DFT results

SCAN gives a manganese-on-aluminum substitution (site 2 of 2) in rhombohedral aluminium carbide (1 out of 16) (remark: doubtful: it includes the strain energy of another functional's geometry) an energy of substitution of 1.55 eV.
r2SCAN+D4 gives an antimony-on-tellurium substitution (site 2 of 2) in ordered BaSe0.25Te0.75 (Pmmm) (1 out of 12) an energy of substitution of 2.71 eV.
AM05 gives manganese at a substitutional site (12-fold site) in β-tungsten (1 out of 32) (remark: doubtful: it includes the strain energy of another functional's geometry) an energy of substitution of 0.14 eV.
rev-vdW-DF2 gives a gallium-on-indium substitution (site 2 of 2) in In2Al3PAs4 (R3m) (1 out of 8) (remark: doubtful: it includes the strain energy of another functional's geometry) an energy of substitution of -0.41 eV.
MACE-MPA-0 (machine-learned potential) predicts that a cadmium-on-magnesium substitution in MgScIrPt (P4mm) (1 out of 8) has an energy of substitution of 1.13 eV.
BLYP predicts that a lead-on-silver substitution in ordered Ag2S0.5Se0.5 (P4mm) (1 out of 16) (remark: doubtful: it includes the strain energy of another functional's geometry) has an energy of substitution of 0.33 eV.
DFT-LDA predicts that a selenium-on-phosphorus substitution (site 2 of 2) in Al7P4As3 (C2) (1 out of 8) (remark: doubtful: it includes the strain energy of another functional's geometry) has an energy of substitution of 0.53 eV.
HSE06 hybrid DFT predicts that a magnesium-on-indium substitution (next to 4 Sb) in InAlPSb (R3m) (1 out of 8) (remark: doubtful: it includes the strain energy of another functional's geometry) has an energy of substitution of -0.42 eV.
PET-OMat-S (machine-learned potential) gives Pd substituting for Au (next to 10 Au and 2 Ni) in NiAu7 (Fm-3m) (1 in 28) an energy of substitution of -0.35 eV.
r2SCAN+SOC predicts that a tin-on-magnesium substitution (8-fold site) in ordered Mg0.625Zn0.375 (P63/mcm) (1 out of 20) (remark: doubtful: it includes the strain energy of another functional's geometry) has an energy of substitution of 0.34 eV.
MACE-MPA-0 (machine-learned potential) gives an antimony-on-tellurium substitution (next to 1 Be) in BeCd4Te5 (Cm) (1 out of 15) an energy of substitution of 1.16 eV.
HSE06 hybrid DFT predicts that Hf substituting for Nb in KNaLaNbO5 (P4/nmm) (1 in 4) (remark: doubtful: the cell isn't fully relaxed) has an energy of substitution of 2.19 eV.
SCAN+rVV10 predicts that a titanium-on-tantalum substitution (site 2 of 2) in HfTaNbC3 (P4mm) (1 out of 8) (remark: doubtful: it includes the strain energy of another functional's geometry) has an energy of substitution of -1.03 eV.
HSE06 hybrid DFT predicts that a mercury-on-aluminum substitution (site 1 of 2) in CuAl3 (I4/mmm) (1 out of 24) has an energy of substitution of 0.38 eV.
GGA-PBEsol predicts that a niobium-on-palladium substitution in TiPdGe (P31m) (1 out of 9) has an energy of substitution of 0.41 eV.
HSE06 hybrid DFT predicts that a titanium-on-tungsten substitution in WPd3Cu2 (P4/mmm) (1 out of 4) (remark: doubtful: it includes the strain energy of another functional's geometry) has an energy of substitution of -1.41 eV.